Simulation summary

According to HSE06 on r2SCAN geometries, Ga replacing Zn at the I_2 fault, (0001) plane, in ZnO in P6_3mc (defect charge of +1) (remark: not checked against measurements) has a dopant segregation energy at the site closest to the fault plane, taken from the side of the polar fault with the lower dopant energy, negative values meaning segregation is favored of 0.120 eV and a dopant segregation energy at the most favorable site near the fault, taken from the side of the polar fault with the lower dopant energy, negative values meaning segregation is favored of -0.009 eV. At the ωB97M-V//r2SCAN+rVV10 level, pentakis(dimethylamido)tantalum adsorbed on a full inhibitor layer of (dimethylamino)trimethylsilane (bound by SiMe3(NMe2) + H* → SiC3H9* + C2H7N; 2.8 per nm²), less one molecule per cell, on amorphous SiO2 with 4.1 OH/nm² (supercell area of 1.45 nm²) (remark: not checked against measurements; one patch of a glass that a learned potential made; the slab has a lower form) shows an adsorption energy of the intact molecule, negative when bound of -0.82 eV. At the r²SCAN level, CrB-type HfAl (remark: not checked against measurements) shows a percentage Hf s character of the projected density of states at the Fermi level of 1 %, a percentage Hf p character of the projected density of states at the Fermi level of 1 %, a Hf d contribution to the projected density of states at the Fermi level of 78 %, a percentage Al s character of the projected density of states at the Fermi level of 2 %, a percentage Al p character of the projected density of states at the Fermi level of 16 % and an Al d contribution to the projected density of states at the Fermi level of 1 %. At the r2SCAN ΔSCF on r2SCAN+rVV10 geometries level, a Hf atom (in ClHHfO; bonded to O and Cl, and to 2 O of the surface) of the adsorbed product of the step (O)2HfCl2* + H2O → (O)2HfCl(OH)* + HCl (earlier: HfCl4 binds at O-H and loses Cl as HCl, then the grafted group loses Cl as HCl to another O-H) on monoclinic HfO2(-111) hydroxylated to 2.3 bridged and 2.3 terminal OH groups/nm² (coverage 0.76 × 10¹⁴ cm⁻²) (remark: its lab check passed, but had no case like this; the product may have lower forms; less sure for a transition metal in a compound) shows a binding energy offset of the hafnium 4f7/2 photoemission peak from the substrate's own peak of 0.43 eV, an initial-state Hf 4f7/2 chemical shift referenced to the substrate signal of 0.03 eV and a final-state contribution to the Hf 4f7/2 core-level shift relative to the substrate peak of 0.40 eV. According to LAK on r2SCAN geometries, an In atom (neighbours O at 2.06, 2.10, 2.10, 2.12 and 2.27 Å; nearest metal Zn at 2.99 Å; 5.24 Å from the defect) at an O vacancy (charge +1; the missing O was bonded to 2 Ga and 1 Zn; nearest metals Ga at 1.8 Å, Zn at 2.1 Å, Ga at 2.2 Å, Zn at 2.8 Å and Ga at 3.2 Å) in a-In–Ga–Zn–O with cation ratio In:Ga:Zn = 2:3:1 (remark: not checked against measurements; a learned potential made the glass; it may ionize in a larger cell; the isotropic part lacks core polarization; this form is never the stable one in HSE06) has a ¹¹⁵In isotropic hyperfine coupling constant of 142 MHz, a smallest-magnitude principal value of the ¹¹⁵In hyperfine tensor of 138 MHz, a ¹¹⁵In hyperfine coupling tensor principal component (intermediate in magnitude) of 138 MHz and a largest-magnitude principal value of the ¹¹⁵In hyperfine tensor of 152 MHz. At the r2SCAN on r2SCAN+rVV10 geometries level, a surface W atom (bonded to H and 10 W, and to C and Si of the adsorbate; 0.1 Å above the adsorbate-free surface's top heavy atom; one of 2 alike) beside the adsorbed product of the step SiMe3(NMe2) → SiMe3* + NMe2* on bare W(110) (coverage 0.88 per nm²) (remark: the product may have lower forms) shows a W Bader charge (ground state) of 0.11 e and a Q_Bader of W (final state, incl. core-hole charge) of -0.48 e. According to r2SCAN ΔSCF, the oxygen self-interstitial next to a hafnium dopant on an indium site in InGaZnO4 in P2/m (Ga and Zn ordered in rows, charge -1, on the O site with 1 Zn at 1.98 Å and 3 In at 2.15 to 2.17 Å and the In site with 6 O at 2.15 to 2.21 Å, atom: Zn with 6 O at 2.02 to 2.45 Å, 1.9 Å from the defect) (remark: such values missed their lab check, which had only other elements) has a Zn 2p core-level binding energy shift from the defect-free crystal of -0.60 eV, an initial-state contribution to the Zn 2p core-level shift relative to the perfect crystal of -0.63 eV and a core-hole screening component of the zinc 2p XPS chemical shift vs. the defect-free crystal of 0.03 eV. According to r²SCAN, an O atom (bonded to 1 Ga and 2 Zn; 3.55 Å from the defect) at interstitial H (charge -1; as a hydroxyl; nearest metals Ga at 2.4 Å, Ga at 2.5 Å, Ga at 2.5 Å, Ga at 2.7 Å and In at 3.3 Å) in a-In–Ga–Zn–O with cation ratio In:Ga:Zn = 1:3:2 (remark: such values missed their lab check; a learned potential made the glass; it may ionize in a larger cell; metals trap two of the electrons, and in HSE06 such forms are almost never as stable as charge +1) has a ¹⁷O C_Q of 5.30 MHz and a quadrupole asymmetry parameter η of 0.07.